DFT results

compound; space group; theory; result
V3RbCs2F12; No. 2; r2SCAN+U; "avg. Bader vol. (Cs) 37.0 Å3; avg. Bader vol. (Rb) 24.2 Å3; avg. Bader vol. (V) 7.8 Å3; avg. Bader vol. (F) 15.2 Å3"
Bi2In8Ag; No. 12; r2SCAN; "avg. Bader vol. (Ag) 23.7 Å3; avg. Bader vol. (In) 26.4 Å3; avg. Bader vol. (Bi) 34.2 Å3"
GaIrRuGe; No. 216; r2SCAN; "avg. Bader vol. (Ru) 15.3 Å3; avg. Bader vol. (Ir) 17.9 Å3; avg. Bader vol. (Ga) 10.2 Å3; avg. Bader vol. (Ge) 11.7 Å3"
high-pressure clinoenstatite (MgSiO3); -; r2SCAN; "avg. Bader vol. (Mg) 4.7 Å3; avg. Bader vol. (Si) 2.8 Å3; avg. Bader vol. (O) 14.3 Å3"
Cs2Pu3O14Te2; No. 2; r2SCAN+U; "avg. Bader vol. (Cs) 37.0 Å3; avg. Bader vol. (Pu) 14.1 Å3; avg. Bader vol. (Te) 23.7 Å3; avg. Bader vol. (O) 16.4 Å3"
Sn4Cu4Ho3; No. 71; r2SCAN; "avg. Bader vol. (Ho) 17.3 Å3; avg. Bader vol. (Cu) 16.1 Å3; avg. Bader vol. (Sn) 26.6 Å3"
Se2F; P1; r2SCAN+rVV10; "avg. Bader vol. (Se) 25.5 Å3; avg. Bader vol. (F) 15.3 Å3"
Ti2Co2In; Immm; r2SCAN; "avg. Bader vol. (Ti) 11.1 Å3; avg. Bader vol. (Co) 16.8 Å3; avg. Bader vol. (In) 19.6 Å3"
Ca2Cu2As3; Cmcm; r2SCAN; "avg. Bader vol. (Ca) 13.8 Å3; avg. Bader vol. (Cu) 14.2 Å3; avg. Bader vol. (As) 27.7 Å3"
KTlTe5; Cm; r2SCAN+rVV10; "avg. Bader vol. (K) 22.2 Å3; avg. Bader vol. (Tl) 32.8 Å3; avg. Bader vol. (Te) 39.1 Å3"
TlK2I3; No. 71; r2SCAN+rVV10; "avg. Bader vol. (K) 22.8 Å3; avg. Bader vol. (Tl) 34.3 Å3; avg. Bader vol. (I) 58.8 Å3"
wurtzite HgSe; No. 186; r2SCAN+rVV10; "avg. Bader vol. (Hg) 27.3 Å3; avg. Bader vol. (Se) 30.8 Å3"
Al8HfSc3; No. 156; r2SCAN; "avg. Bader vol. (Sc) 12.5 Å3; avg. Bader vol. (Hf) 18.9 Å3; avg. Bader vol. (Al) 19.5 Å3"
VInCsBr6; No. 149; r2SCAN+U+rVV10; "avg. Bader vol. (Cs) 39.4 Å3; avg. Bader vol. (In) 15.2 Å3; avg. Bader vol. (V) 12.2 Å3; avg. Bader vol. (Br) 37.8 Å3"
SrPtCu2; Pmmn; r2SCAN; "avg. Bader vol. (Sr) 19.8 Å3; avg. Bader vol. (Pt) 28.1 Å3; avg. Bader vol. (Cu) 16.1 Å3"
Sr2MgB2O6; No. 12; r2SCAN; "avg. Bader vol. (Sr) 15.7 Å3; avg. Bader vol. (Mg) 4.6 Å3; avg. Bader vol. (B) 1.5 Å3; avg. Bader vol. (O) 14.2 Å3"
PdAg2Cs3Br9; No. 164; r2SCAN+rVV10; "avg. Bader vol. (Cs) 36.2 Å3; avg. Bader vol. (Ag) 17.6 Å3; avg. Bader vol. (Pd) 15.4 Å3; avg. Bader vol. (Br) 33.0 Å3"
RhNi2Sc4; No. 166; r2SCAN; "avg. Bader vol. (Sc) 12.1 Å3; avg. Bader vol. (Ni) 26.1 Å3; avg. Bader vol. (Rh) 23.9 Å3"
Na3B7O12; No. 2; r2SCAN; "avg. Bader vol. (Na) 8.9 Å3; avg. Bader vol. (B) 1.4 Å3; avg. Bader vol. (O) 15.8 Å3"
C10H12Cu2N10O2; No. 14; r2SCAN+rVV10; "avg. Bader vol. (Cu) 10.8 Å3; avg. Bader vol. (C) 7.0 Å3; avg. Bader vol. (O) 15.8 Å3; avg. Bader vol. (N) 16.0 Å3; avg. Bader vol. (H) 5.2 Å3"
BaLaZn4; P6/mmm; r2SCAN; "avg. Bader vol. (Ba) 31.2 Å3; avg. Bader vol. (La) 22.8 Å3; avg. Bader vol. (Zn) 24.6 Å3"
C4H6N2O4S; No. 2; r2SCAN+rVV10; "avg. Bader vol. (C) 8.9 Å3; avg. Bader vol. (H) 3.7 Å3; avg. Bader vol. (O) 16.5 Å3; avg. Bader vol. (N) 13.4 Å3; avg. Bader vol. (S) 3.7 Å3"
Na6RhF12; P-1; r2SCAN; "avg. Bader vol. (Na) 8.5 Å3; avg. Bader vol. (Rh) 9.8 Å3; avg. Bader vol. (F) 16.7 Å3"
ZrBaS3; No. 9; r2SCAN+rVV10; "avg. Bader vol. (Ba) 27.4 Å3; avg. Bader vol. (Zr) 12.1 Å3; avg. Bader vol. (S) 29.4 Å3"
AgZr2La; No. 99; r2SCAN; "avg. Bader vol. (La) 27.2 Å3; avg. Bader vol. (Zr) 22.9 Å3; avg. Bader vol. (Ag) 25.6 Å3"
Rh4Mn3Si; No. 139; r2SCAN; "avg. Bader vol. (Mn) 10.1 Å3; avg. Bader vol. (Rh) 16.7 Å3; avg. Bader vol. (Si) 11.2 Å3"
AlCu5Y6; No. 65; r2SCAN; "avg. Bader vol. (Y) 16.9 Å3; avg. Bader vol. (Cu) 25.3 Å3; avg. Bader vol. (Al) 27.8 Å3"
La2Fe3Co; R-3m; r2SCAN; "avg. Bader vol. (La) 20.6 Å3; avg. Bader vol. (Co) 16.8 Å3; avg. Bader vol. (Fe) 16.1 Å3"
AuY2Se; No. 63; r2SCAN; "avg. Bader vol. (Y) 16.1 Å3; avg. Bader vol. (Au) 32.5 Å3; avg. Bader vol. (Se) 32.0 Å3"
PtNi6B3; No. 11; r2SCAN; "avg. Bader vol. (Ni) 10.0 Å3; avg. Bader vol. (Pt) 17.0 Å3; avg. Bader vol. (B) 7.1 Å3"
MoNb3; No. 123; r2SCAN; "avg. Bader vol. (Nb) 16.6 Å3; avg. Bader vol. (Mo) 19.3 Å3"
BeRb4Sb2; No. 166; r2SCAN+rVV10; "avg. Bader vol. (Rb) 34.3 Å3; avg. Bader vol. (Be) 6.5 Å3; avg. Bader vol. (Sb) 74.6 Å3"